Simulation summary

crystal  symmetry  system  functional  result  experiment
face-centered cubic rhodium  -  -  vdW-DF-C09  B0 293 GPa  bulk modulus 269 GPa
Mg2Zn3O5  Imm2  -1% biaxial strain in the (001) plane  HSE06@PBE  calculated direct gap Eg,dir 3.220 eV  Zn0.6Mg0.4O (alloy, wurtzite, P63mc): optical gap 4.35 eV (film, 298 K, direct-gap plot, excitonic edge, barrier layer, optical transmittance)
Al2YGe2  #164  -  DFT (PBEsol)  electronic density of states near the Fermi level (within about 0.2 eV) 0.307 states/eV per atom; direction-averaged Drude plasma frequency 4.743 eV; intraband plasma energy for polarisation parallel to the basal plane 5.655 eV; intraband plasma energy for polarisation parallel to the c axis 1.880 eV; bulk resistivity × MFP, directional mean 17.83 10⁻¹⁶ Ω m²; ab-plane ρ × λ 12.73 10⁻¹⁶ Ω m²  -
Cd6S4TeSe  R3  -  DFT (PBEsol)  mh* (harmonic average over directions) 0.247 m0  -
cubic scandium nitride  -  ε_biax = +4.5% in the (001) plane, all other strains zero  SevenNet-0 (machine-learned potential)  lowest zone-center optical phonon frequency (negative if imaginary) 141.1 1/cm  -
Hf2SrPbO6  #187  -  DFT (PBEsol)  me* 0.49 m0  -
ordered Cd0.5Zn0.5Te  #8  (001) in-plane biaxial strain of -3%  DFT (PBEsol)  volume 30 Å3/atom  -
zinc metastannate  #161  -  HSE06 hybrid DFT  calculated direct gap Eg,dir 2.725 eV  band gap 3.4 eV